NiPtTaO6 [P4_2nm, tetragonal]; r2SCAN+U; minimum platinum–oxygen bond distance d_min 1.95 angstrom; minimum tantalum–oxygen bond distance d_min 1.96 angstrom; minimum nickel–oxygen bond distance d_min 2.03 angstrom
KCoRuCl6 [C2]; r2SCAN+U+rVV10; effective mass of holes at 6° to the a-axis 4.8 m₀; effective mass of holes at 6° to the ab-plane normal 20 m₀; hole effective mass along b 31 m₀
Na5SbS4Cl2 [Amm2, orthorhombic]; r2SCAN+rVV10; hole effective mass along b 1.1 m₀; mh* along c 2.9 m₀; a-axis hole effective mass 22 m₀
VPd4Cu [Pmmm]; r2SCAN; avg. spin mag. moment per V (own + induced) 1.44 Bohr magnetons
Y4CuGa3 [P4/mmm, tetragonal]; r2SCAN; occupation n_4p per Ga atom 2.3; occupied Ga 4p band centre relative to EF -1.99 eV
Y2CuTiS5 [Cmc2_1, orthorhombic]; r2SCAN; electron band mass 5.80 m₀
YInBi2 [P4/mmm, tetragonal]; r2SCAN+rVV10; interband imaginary permittivity ε″ at 0.5 eV 81; interband imaginary permittivity ε″ at 0.75 eV 65; interband imaginary permittivity ε″ at 1 eV 41; interband imaginary permittivity ε″ at 1.25 eV 22; interband imaginary permittivity ε″ at 1.5 eV 17; interband imaginary permittivity ε″ at 2 eV 15
Sr3OSe2 [C2/c, monoclinic]; r2SCAN+rVV10; ΔE(VB1–VB2) 0.00 eV